Calculated properties

Calculations on gaseous HfF2(NH2) (name: amidodifluorohafnium) with binary-encounter-Bethe (BEB) theory on G0W0 levels//ωB97X-D3(BJ) (remark: not checked against measurements) yield an electron collisional ionisation rate coefficient in a Maxwellian plasma with kT_e = 2 eV of 5.4e-16 m³/s, an electron collisional ionisation rate coefficient in a Maxwellian plasma with kT_e = 3 eV of 2.9e-15 m³/s, an electron collisional ionisation rate coefficient in a Maxwellian plasma with kT_e = 5 eV of 1.5e-14 m³/s and an electron collisional ionisation rate coefficient in a Maxwellian plasma with kT_e = 10 eV of 6.7e-14 m³/s.

Calculations on gaseous MoCpMe2 (name: (cyclopentadienyl)dimethylmolybdenum) with binary-encounter-Bethe (BEB) theory on G0W0 levels//ωB97X-D3(BJ) (remark: not checked against measurements; a ground state's spin is unsure) yield an electron collisional ionisation rate coefficient in a Maxwellian plasma with kT_e = 2 eV of 1.5e-15 m³/s, an electron collisional ionisation rate coefficient in a Maxwellian plasma with kT_e = 3 eV of 8.8e-15 m³/s, an electron collisional ionisation rate coefficient in a Maxwellian plasma with kT_e = 5 eV of 4.6e-14 m³/s and an electron collisional ionisation rate coefficient in a Maxwellian plasma with kT_e = 10 eV of 2e-13 m³/s.

With binary-encounter-Bethe (BEB) theory on Hartree-Fock orbitals with an ωB97M-V threshold, we obtain for gaseous n-C4H10 (name: butane) (remark: not checked against measurements) an electron collisional ionisation rate coefficient in a Maxwellian plasma with kT_e = 2 eV of 1.3e-16 m³/s and an electron collisional ionisation rate coefficient in a Maxwellian plasma with kT_e = 3 eV of 1.4e-15 m³/s.

With binary-encounter-Bethe (BEB) theory on G0W0 levels//ωB97X-D3(BJ), we obtain for gaseous SnMe3(NSi2H6) (name: (disilylamido)trimethyltin) (remark: not checked against measurements) an electron collisional ionisation rate coefficient in a Maxwellian plasma with kT_e = 2 eV of 6e-16 m³/s, an electron collisional ionisation rate coefficient in a Maxwellian plasma with kT_e = 3 eV of 5.2e-15 m³/s, an electron collisional ionisation rate coefficient in a Maxwellian plasma with kT_e = 5 eV of 3.5e-14 m³/s and an electron collisional ionisation rate coefficient in a Maxwellian plasma with kT_e = 10 eV of 1.8e-13 m³/s.

Calculations on gaseous NF2Cl (name: chlorodifluoroamine) with binary-encounter-Bethe (BEB) theory on G0W0 levels//ωB97X-D3(BJ) (remark: not checked against measurements) yield an electron collisional ionisation rate coefficient in a Maxwellian plasma with kT_e = 2 eV of 4.7e-17 m³/s, an electron collisional ionisation rate coefficient in a Maxwellian plasma with kT_e = 3 eV of 5.8e-16 m³/s, an electron collisional ionisation rate coefficient in a Maxwellian plasma with kT_e = 5 eV of 5.2e-15 m³/s and an electron collisional ionisation rate coefficient in a Maxwellian plasma with kT_e = 10 eV of 3.5e-14 m³/s.

With binary-encounter-Bethe (BEB) theory on G0W0 levels//ωB97X-D3(BJ), we obtain for gaseous Ga(SiH3) (name: (silyl)gallium) (remark: not checked against measurements) an electron collisional ionisation rate coefficient in a Maxwellian plasma with kT_e = 2 eV of 8.7e-16 m³/s, an electron collisional ionisation rate coefficient in a Maxwellian plasma with kT_e = 3 eV of 4.7e-15 m³/s, an electron collisional ionisation rate coefficient in a Maxwellian plasma with kT_e = 5 eV of 2.2e-14 m³/s and an electron collisional ionisation rate coefficient in a Maxwellian plasma with kT_e = 10 eV of 8.7e-14 m³/s.

Calculations on gaseous WMe3 (name: trimethyltungsten) with binary-encounter-Bethe (BEB) theory on G0W0 levels//ωB97X-D3(BJ) (remark: not checked against measurements) yield an electron collisional ionisation rate coefficient in a Maxwellian plasma with kT_e = 2 eV of 1.2e-15 m³/s, an electron collisional ionisation rate coefficient in a Maxwellian plasma with kT_e = 3 eV of 6.7e-15 m³/s, an electron collisional ionisation rate coefficient in a Maxwellian plasma with kT_e = 5 eV of 3.4e-14 m³/s and an electron collisional ionisation rate coefficient in a Maxwellian plasma with kT_e = 10 eV of 1.5e-13 m³/s.

Calculations on gaseous Si(NMe2)4 (name: tetrakis(dimethylamino)silane) with binary-encounter-Bethe (BEB) theory on G0W0 levels//ωB97X-D3(BJ) (remark: not checked against measurements) yield an electron collisional ionisation rate coefficient in a Maxwellian plasma with kT_e = 2 eV of 1.4e-15 m³/s, an electron collisional ionisation rate coefficient in a Maxwellian plasma with kT_e = 3 eV of 9.4e-15 m³/s, an electron collisional ionisation rate coefficient in a Maxwellian plasma with kT_e = 5 eV of 5.5e-14 m³/s and an electron collisional ionisation rate coefficient in a Maxwellian plasma with kT_e = 10 eV of 2.7e-13 m³/s.

With binary-encounter-Bethe (BEB) theory on Hartree-Fock orbitals with an ωB97M-V threshold, we obtain for gaseous Ru(EtCp)(dmpd) (name: (2,4-dimethylpentadienyl)(ethylcyclopentadienyl)ruthenium (DER)) (remark: not checked against measurements) an electron collisional ionisation rate coefficient in a Maxwellian plasma with kT_e = 2 eV of 2.3e-15 m³/s, an electron collisional ionisation rate coefficient in a Maxwellian plasma with kT_e = 3 eV of 1.3e-14 m³/s and an electron collisional ionisation rate coefficient in a Maxwellian plasma with kT_e = 5 eV of 6.5e-14 m³/s.

Calculations on gaseous V(OH) (name: hydroxovanadium) with binary-encounter-Bethe (BEB) theory on G0W0 levels//ωB97X-D3(BJ) (remark: not checked against measurements) yield an electron collisional ionisation rate coefficient in a Maxwellian plasma with kT_e = 2 eV of 8.5e-16 m³/s, an electron collisional ionisation rate coefficient in a Maxwellian plasma with kT_e = 3 eV of 4.1e-15 m³/s, an electron collisional ionisation rate coefficient in a Maxwellian plasma with kT_e = 5 eV of 1.7e-14 m³/s and an electron collisional ionisation rate coefficient in a Maxwellian plasma with kT_e = 10 eV of 6.4e-14 m³/s.

With binary-encounter-Bethe (BEB) theory on G0W0 levels//ωB97X-D3(BJ), we obtain for gaseous SiCl3(NH2) (name: aminotrichlorosilane) (remark: not checked against measurements) an electron collisional ionisation rate coefficient in a Maxwellian plasma with kT_e = 2 eV of 2.4e-16 m³/s, an electron collisional ionisation rate coefficient in a Maxwellian plasma with kT_e = 3 eV of 2.4e-15 m³/s, an electron collisional ionisation rate coefficient in a Maxwellian plasma with kT_e = 5 eV of 1.8e-14 m³/s and an electron collisional ionisation rate coefficient in a Maxwellian plasma with kT_e = 10 eV of 1e-13 m³/s.

Calculations on gaseous AlMe(acac) (name: (acetylacetonato)(methyl)aluminium) with binary-encounter-Bethe (BEB) theory on G0W0 levels//ωB97X-D3(BJ) (remark: not checked against measurements) yield an electron collisional ionisation rate coefficient in a Maxwellian plasma with kT_e = 2 eV of 1.3e-15 m³/s, an electron collisional ionisation rate coefficient in a Maxwellian plasma with kT_e = 3 eV of 7e-15 m³/s, an electron collisional ionisation rate coefficient in a Maxwellian plasma with kT_e = 5 eV of 3.5e-14 m³/s and an electron collisional ionisation rate coefficient in a Maxwellian plasma with kT_e = 10 eV of 1.6e-13 m³/s.

Calculations on gaseous Nb(OMe) (name: methoxoniobium) with binary-encounter-Bethe (BEB) theory on G0W0 levels//ωB97X-D3(BJ) (remark: not checked against measurements) yield an electron collisional ionisation rate coefficient in a Maxwellian plasma with kT_e = 2 eV of 2e-15 m³/s, an electron collisional ionisation rate coefficient in a Maxwellian plasma with kT_e = 3 eV of 8.7e-15 m³/s, an electron collisional ionisation rate coefficient in a Maxwellian plasma with kT_e = 5 eV of 3.4e-14 m³/s and an electron collisional ionisation rate coefficient in a Maxwellian plasma with kT_e = 10 eV of 1.2e-13 m³/s.

With binary-encounter-Bethe (BEB) theory on G0W0 levels//ωB97X-D3(BJ), we obtain for gaseous Ru(CO)2(CNMe) (name: dicarbonyl(methyl isocyanide)ruthenium) (remark: not checked against measurements) an electron collisional ionisation rate coefficient in a Maxwellian plasma with kT_e = 2 eV of 2e-15 m³/s, an electron collisional ionisation rate coefficient in a Maxwellian plasma with kT_e = 3 eV of 9.3e-15 m³/s, an electron collisional ionisation rate coefficient in a Maxwellian plasma with kT_e = 5 eV of 4.1e-14 m³/s and an electron collisional ionisation rate coefficient in a Maxwellian plasma with kT_e = 10 eV of 1.7e-13 m³/s.

With binary-encounter-Bethe (BEB) theory on G0W0 levels//ωB97X-D3(BJ), we obtain for gaseous IrO2F2 (name: difluorodioxoiridium) (remark: not checked against measurements) an electron collisional ionisation rate coefficient in a Maxwellian plasma with kT_e = 2 eV of 7.1e-17 m³/s, an electron collisional ionisation rate coefficient in a Maxwellian plasma with kT_e = 3 eV of 8.2e-16 m³/s, an electron collisional ionisation rate coefficient in a Maxwellian plasma with kT_e = 5 eV of 7.3e-15 m³/s and an electron collisional ionisation rate coefficient in a Maxwellian plasma with kT_e = 10 eV of 5e-14 m³/s.

With binary-encounter-Bethe (BEB) theory on G0W0 levels//ωB97X-D3(BJ), we obtain for gaseous TaH2F3 (name: trifluorodihydridotantalum) (remark: not checked against measurements) an electron collisional ionisation rate coefficient in a Maxwellian plasma with kT_e = 2 eV of 5.8e-17 m³/s, an electron collisional ionisation rate coefficient in a Maxwellian plasma with kT_e = 3 eV of 7.2e-16 m³/s, an electron collisional ionisation rate coefficient in a Maxwellian plasma with kT_e = 5 eV of 6.5e-15 m³/s and an electron collisional ionisation rate coefficient in a Maxwellian plasma with kT_e = 10 eV of 4.3e-14 m³/s.